LuInSe2 (R-3m)
functional: r2SCAN+rVV10
largest Brillouin scattering figure of merit n⁷p²/ρv: 4841.6 10⁻⁹ m² s/kg
pressure derivative of the average refractive index (dn/dP): 40.82 10⁻³ per GPa
highest photoelastic stress coefficient: 39.7 per TPa
highest AO figure of merit for longitudinal acoustic waves: 121.14 10⁻¹⁵ s³/kg